Simulation summary

Q: What does r²SCAN give for CuScTe2 in R3m?
A: The density is 5.72 g/cm³, the energy above competing phases is 1 meV/atom and the cohesive energy is 4.04 eV/atom.

Task: estimate the r²SCAN result for Th5GeAs4 in Immm.
Answer: density 9.28 g/cm³, energy above competing phases 5 meV/atom, cohesive energy 5.98 eV/atom and states at Fermi level 0.61 per eV per atom

Q: What does r2SCAN+U give for Bi2CdMnO6 in C2/c?
A: The density is 8.74 g/cm³ and the energy above competing phases is 16 meV/atom.

Q: What does r²SCAN give for the (001) surface of LaPO4 in P21/c?
A: The surface energy is 0.71 J/m².

Task: estimate the r²SCAN result for the (310) surface of Ti4Fe in I4/m.
Answer: work function 4.02 eV

Task: estimate the r2SCAN+rVV10 result for defect chalcopyrite cadmium gallium telluride.
Answer: largest acousto-optic figure of merit for longitudinal sound 39.14 10⁻¹⁵ s³/kg, largest Brillouin figure n⁷p²/ρv 1062 10⁻⁹ m² s/kg, change of the mean refractive index with pressure 29.41 10⁻³ per GPa and largest stress-optic coefficient 48.2 per TPa

Task: estimate the Boltzmann equation in PET-OMat, on a structure that the potential relaxed and DFT didn't result for Bi6NpO12 in R-3 (temperature: 300).
Answer: mean width of the phonons, as a share of their frequency, at 300 K by the Boltzmann equation in a learned potential 6.80 %, share of the lattice thermal conductivity that is tunnelling between modes at 300 K by the Boltzmann equation in a learned potential 37.00 %, share of the heat-carrying phonons' scattering that is by four-phonon collisions at 300 K by the Boltzmann equation in a learned potential 17.0 % and free path beyond which half of the heat is carried at 300 K by the Boltzmann equation in a learned potential 10.3 nm

Task: estimate the r²SCAN result for a (101)-oriented Mn4Co5Ga surface in P4/mmm.
Answer: surface energy 2.17 J/m²

Task: estimate the r²SCAN result for Hg2ZnSe3 in Imm2.
Answer: net moment 0.00 μB per atom

Task: estimate the r²SCAN result for SrCa2CdO4 in Cmmm.
Answer: bulk modulus 116 GPa

Q: What does r²SCAN give for a (130)-oriented CrZn5 surface in Cmmm?
A: The surface energy is 1.13 J/m².

Task: estimate the the Boltzmann equation for a metal (on r2SCAN's electron-phonon coupling, with PBEsol's spin-orbit correction) result for YRe2 in P63/mmc.
Answer: mean free path of electrons at 300 K in r2SCAN, with any correction for spin-orbit coupling 3.4 nm, phonon-limited resistivity at 300 K in r2SCAN, with any correction for spin-orbit coupling 52.85 μΩ cm, resistivity at 300 K of a square wire 8 nm wide in r2SCAN, with any correction for spin-orbit coupling 53.3 μΩ cm, Drude lifetime of the electrons at 300 K 6.96 fs, ratio of the highest to the lowest resistivity by direction in r2SCAN, with any correction for spin-orbit coupling 1.30 and phonon-limited resistivity at 300 K along the best direction in r2SCAN, with any correction for spin-orbit coupling 44.67 μΩ cm